Calculated properties

| Formula | Functional | Remark | Result |
|---|---|---|---|
| monolayer phosphorene (free-standing) containing Ni_P | r2SCAN+rVV10 | not checked against measurements | formation energy when neutral (from fcc Ni and black P) 1.13 eV; E_f(q = 0) with μ_P from the pristine monolayer and other chemical potentials from the elements 1.22 eV |
| P_S in free-standing monolayer 2H-MoS2 under 4% biaxial tensile strain | HSE06 hybrid DFT | not checked against measurements | formation energy when neutral (from black P and α-S) 1.78 eV |
| CH on Se's site in free-standing monolayer PdSe2 (pentagonal) | r2SCAN+rVV10 | a lower bound, as the guest's own compounds aren't counted; not checked against measurements | formation energy of the neutral defect under Se-rich conditions, with C from graphite and H from H2 gas 2.93 eV; formation energy of the neutral defect under Pd-rich conditions, with C from graphite and H from H2 gas 2.67 eV |
| substitutional Mg on the Se site in freestanding 2H-WSe2 monolayer | rev-vdW-DF2 | not checked against measurements | E_form (neutral) w.r.t. hcp Mg and solid Se 3.08 eV |
| Nb on W's site beside C on S's site in free-standing monolayer 2H-WS2 | r2SCAN+rVV10 | not checked against measurements | formation energy when neutral (from bcc Nb, graphite, bcc W and α-S) 3.21 eV |
| As-for-Se substitution in a freestanding monolayer of GaSe | HSE06 hybrid DFT | a lower bound, as the guest's own compounds aren't counted; not checked against measurements | formation enthalpy of the neutral defect in the Ga-rich limit, with the As chemical potential set by solid As 0.43 eV; formation enthalpy of the neutral defect in the Se-rich limit, with the As chemical potential set by solid As 1.85 eV |
| OH on S's site in free-standing monolayer GeS (puckered) | r2SCAN+rVV10 | a lower bound, as the guest's own compounds aren't counted; not checked against measurements | formation energy in the neutral charge state in the Ge-rich limit, with O and H referenced to gas-phase O2 and H2, respectively -1.08 eV; formation energy in the neutral charge state in the S-rich limit, with O and H referenced to gas-phase O2 and H2, respectively -0.76 eV |
| Ru on B's site in free-standing monolayer h-BN | rev-vdW-DF2 | depends on the cell's size; a lower bound, as the guest's own compounds aren't counted; not checked against measurements | defect formation energy in the neutral charge state, B-rich limit, hcp Ru reference 7.81 eV; defect formation energy in the neutral charge state, N-rich limit, hcp Ru reference 5.26 eV |
| In_S in free-standing monolayer 1T-SnS2 | HSE06 hybrid DFT | the same atoms are lower as another defect; not checked against measurements | neutral defect formation energy (solid indium and α-sulfur references) 2.10 eV |
| an adatom of F on free-standing monolayer 2H-WTe2 | HSE06 hybrid DFT | not checked against measurements | neutral defect formation energy referenced to F2 gas -1.07 eV |